DFT results

Formula & System & Theory & Remark & Energy of the transition state relative to the gas-phase reactant [eV] \\
\hline
dissociation of adsorbed N$_2$H$_4$ into adsorbed NH$_2$NH and H on O-precovered Mo(110) (10.7 O atoms per nm²) & surface cell area 1.12 nm² & rev-vdW-DF2 & this method missed its lab check on clean surfaces' barriers; the layer has a lower arrangement that the search missed; the barrier may be too high, as the path starts above the reactants' lowest state; any barrier to entering the layer is left out & -0.94 \\
surface decomposition of SiCl$_3$I* to SiCl$_3$* + I* on the Si termination of TaSi$_2$(10-12) & - & RPBE//rev-vdW-DF2 & - & 0.69 \\
reaction Ru(PhEt)(chd)* → Ru(PhEt)* + chd* on Ru(10-15) & PhEt: ethylbenzene, chd: 1,3-cyclohexadiene & optB88-vdW//rev-vdW-DF2 & the same calculation in rev-vdW-DF2 missed its lab check & -4.84 \\
AlHF$_2$* → AlHF* + F* on Al/Ir-terminated IrAl(110) & - & r²SCAN+rVV10//rev-vdW-DF2 & the same calculation in rev-vdW-DF2 missed its lab check; the saddle has no imaginary mode on a rigid slab & -2.39 \\
reaction Ni(tmeda)Cl2* → Ni(CH3N(CH2)CH2CH2N(CH3)CH3)Cl2* + H* on Al/Ni-terminated NiAl(110) precovered with 12.2 Al per nm² & 1.64 nm² cell, tmeda: tetramethylethylenediamine & r²SCAN+rVV10//rev-vdW-DF2 & the same calculation in rev-vdW-DF2 missed its lab check on clean surfaces' barriers; only an estimate, as no saddle converged; may be bound too weakly, as this method favours another spin & -0.97 \\
dissociation of adsorbed CH$_3$OH into adsorbed CH$_2$OH and H on Cl-precovered Rh(111) (6.0 Cl atoms per nm²) & surface cell area 1.01 nm² & rev-vdW-DF2 & this method missed its lab check on clean surfaces' barriers; any barrier to entering the layer is left out & 0.06 \\
elementary reaction SiH$_2$Cl$_2$* → SiHCl$_2$* + H* on the Si-terminated (111) surface of C54-phase TiSi$_2$ at a preadsorbed Br coverage of 8.8 nm⁻² & surface cell area 1.36 nm² & optB88-vdW//rev-vdW-DF2 & the same calculation in rev-vdW-DF2 missed its lab check on clean surfaces' barriers; the layer has a lower arrangement that the search missed; the surface itself rearranges; counts from the reactant's rearranged layer; the top may be too high, as its layer is in a higher form than the reactant's; the search may have missed a lower arrangement of the layer; may include a further rebuilding of the surface; the layer is metastable & 1.51 \\
dissociation of adsorbed AlBr$_3$ into adsorbed AlBr$_2$ and Br on W(110) & - & optB88-vdW//rev-vdW-DF2 & the same calculation in rev-vdW-DF2 missed its lab check & -2.69 \\